Simulation summary

copper [Fm-3m] by DFT-PBE -> density of states within about 0.4 eV of the Fermi energy 0.335 states/eV per atom
hexagonal tungsten monocarbide by DFT (LDA) -> density of states within about 0.4 eV of the Fermi energy 0.155 states/eV per atom
HfBe7 [P-6m2] by DFT-PBEsol -> density of states within about 0.4 eV of the Fermi energy 0.475 states/eV per atom, highest Γ-point phonon frequency of the simulation cell 626.9 cm⁻¹
Ti2NbB6 [R-3m] by DFT-PBEsol -> density of states within about 0.4 eV of the Fermi energy 0.232 states/eV per atom, G_VRH 253.9 GPa, Hill Young's modulus E_H 584.2 GPa, highest Γ-point phonon frequency of the simulation cell 894.6 cm⁻¹, enthalpy of mixing ΔH_mix from the P6/mmm end members TiB2 and NbB2 -16.50 meV per atom, Poisson's ratio (Voigt–Reuss–Hill average) 0.150
platinum [Fm-3m] by DFT (LDA) -> density of states within about 0.4 eV of the Fermi energy 1.495 states/eV per atom
TaW [P4/nmm], 2 + 2 superlattice by WC -> density of states within about 0.4 eV of the Fermi energy 0.622 states/eV per atom
YCo3B2 [P6/mmm] by DFT (LDA) -> density of states within about 0.4 eV of the Fermi energy 0.621 states/eV per atom
CaMg2 [P6/mmm] by r2SCAN+SOC -> density of states within about 0.4 eV of the Fermi energy 0.670 states/eV per atom
Zn4Te3O [P-43m] by DFT-PBE (remark: doubtful) -> density of states within about 0.4 eV of the Fermi energy 0.146 states/eV per atom
Mg2Ag2BiSb [P-4m2] by DFT-r2SCAN -> density of states within about 0.4 eV of the Fermi energy 0.147 states/eV per atom
CaLa [P4/mmm] by DFT (LDA) -> density of states within about 0.4 eV of the Fermi energy 1.644 states/eV per atom, G_VRH 12.15 GPa, Hill Young's modulus E_H 31.58 GPa, highest Γ-point phonon frequency of the simulation cell 184.7 cm⁻¹, Poisson's ratio (Voigt–Reuss–Hill average) 0.300, polycrystalline longitudinal elastic wave velocity v_l 3.163 km s⁻¹
body-centered tetragonal elemental tin [I4/mmm] by DFT-PBEsol -> density of states within about 0.4 eV of the Fermi energy 0.523 states/eV per atom, elastic stiffness c11 67.75 GPa, elastic stiffness c12 52.42 GPa, elastic stiffness c13 55.97 GPa, elastic stiffness c33 44.79 GPa, elastic stiffness c44 14.62 GPa
Sn7Ge [P-43m] by WC -> density of states within about 0.4 eV of the Fermi energy 0.096 states/eV per atom
Au4BiPb [F-43m] by rSCAN -> density of states within about 0.4 eV of the Fermi energy 0.306 states/eV per atom
alpha-molybdenum diboride [P6/mmm] by DFT-PBEsol -> density of states within about 0.4 eV of the Fermi energy 0.476 states/eV per atom, G_VRH 166.0 GPa, Hill Young's modulus E_H 424.7 GPa, elastic stiffness c11 606.7 GPa, elastic stiffness c12 147.7 GPa, elastic stiffness c13 244.3 GPa; vs experiment: MoB2 (phase not stated): Young's modulus 569 GPa
SrAs [P-62m] by DFT-PBEsol (remark: doubtful) -> density of states within about 0.4 eV of the Fermi energy 0.081 states/eV per atom
Sr [Fm-3m] by r2SCAN+rVV10 (remark: doubtful: the average over energy may be far from the value at the Fermi level itself, and can even change the other way) -> density of states within about 0.4 eV of the Fermi energy 1.152 states/eV per atom
AgRh3 [Pm-3m] by DFT-PBEsol (remark: doubtful) -> density of states within about 0.4 eV of the Fermi energy 1.594 states/eV per atom
TiVRu2 [Fm-3m] by DFT-r2SCAN (remark: doubtful) -> density of states within about 0.4 eV of the Fermi energy 0.850 states/eV per atom
KNa [Pm-3m] by DFT-PBE -> density of states within about 0.4 eV of the Fermi energy 0.606 states/eV per atom, G_VRH 2.05 GPa, Hill Young's modulus E_H 5.43 GPa, mixing energy relative to Na and K in the Im-3m structure 18.36 meV per atom, Poisson's ratio (Voigt–Reuss–Hill average) 0.321, polycrystalline longitudinal elastic wave velocity v_l 2.852 km s⁻¹
LaPb3 [Pm-3m] by DFT-PBEsol (remark: doubtful) -> density of states within about 0.4 eV of the Fermi energy 0.569 states/eV per atom
Nb [Im-3m] by DFT-PBEsol (remark: doubtful) -> density of states within about 0.4 eV of the Fermi energy 1.357 states/eV per atom
L10 PdAu [P4/mmm] by DFT-PBEsol (remark: doubtful) -> density of states within about 0.4 eV of the Fermi energy 0.966 states/eV per atom, G_VRH 51.14 GPa, Hill Young's modulus E_H 140.9 GPa, Poisson's ratio (Voigt–Reuss–Hill average) 0.377, polycrystalline longitudinal elastic wave velocity v_l 4.021 km s⁻¹, v_t (polycrystal) 1.785 km s⁻¹
SrMg2 Laves phase, using the BaMg2 cell parameters by DFT (LDA) -> density of states within about 0.4 eV of the Fermi energy 0.753 states/eV per atom